Calculated properties

Within r2SCAN on HSE06 geometries, Re substituting for Si in 4H-carborundum (space group P6_3mc) (4H polytype, charge +2, spin 1/2, on the quasi-cubic site of Si, about C1 symmetry, nucleus: Si with 4 C at 1.86 to 1.93 Å, 3.11 Å from the atom with the most spin) is found to have a spin-up minus spin-down electron count in the atom's Voronoi cell of 0.015 electrons.
Within HSE06 hybrid DFT, the vacancy-Nb pair (Vac_O–Nb_Hf) in monoclinic hafnium(IV) oxide (space group P2_1/c) (charge -2, spin 1/2, on the O site with 4 Hf at a mean 2.20 Å, about C1 symmetry, nucleus: Nb with 6 O at 2.08 to 2.36 Å, part of the defect and with the most spin) is found to have a spin-up minus spin-down electron count in the atom's Voronoi cell of 0.818 electrons, a l = 0 projected spin population in the atom's PAW sphere of 0.006 electrons, a p-orbital spin population in the atom's PAW sphere of 0.008 electrons and a d-orbital spin population in the atom's PAW sphere of 0.734 electrons.